Computed values

compound, space group, theory, compression modulus [GPa]
Mg3Cu2Ga4, C2/m, r2SCAN, 70
PdNF, "P1̄, #2", r²SCAN+rVV10, 50
Tb5CuBi3, P-62m, r²SCAN+rVV10, 69
HgAu2F8, P4/mcc, r2SCAN, 24
Sc₄SbTe₄, "C2/m, #12", r²SCAN+rVV10, 51
nickel gallate (NiGa₂O₄), "Imma, #74", r²SCAN+U, 212
MnPt₂O₆, "P3̄1m, #162", r2SCAN, 224
Rb₂AuH₃, "C2/c, #15", r2SCAN, 12
Ca₃HfZr₂As₆, "C2/m, #12", r2SCAN, 77
ScMgAg, "P6̄2m, #189", r2SCAN, 69
Mg₂TiAl₅, "I4/mmm, #139", r2SCAN, 84
B31 rhodium germanide, -, r2SCAN, 169